m-HfO2, C incorporated on the O sublattice, O site in a shell of 3 Hf, mean radius 2.08 Å, charge states +1 and 0 with net moments of 1 μB and 0 μB respectively, the 0 state being metastable; DD-r²SCAN (remark: it has rearranged away from the named sites; one charge is never the lowest (negative U); such values missed their lab check); photon energy of vertical emission on electron capture at charge +1, if radiative 1.23 eV; vertical optical ionization energy, electron to the conduction band, initial charge state 0 4.14 eV